Simulation summary

We ran HSE06 on BaPtPH [P213] and found that its calculated least direct gap is 1.32 eV.

We ran HSE06 on LiGeBr₃ [R3̄] and found that its calculated least direct gap is 3.82 eV.

We ran HSE06 on SrCuSbOS2 [P21/m] and found that its calculated least direct gap is 2.41 eV.

We ran HSE06 on YLi₃Br₆ [C2/m] and found that its calculated least direct gap is 5.31 eV.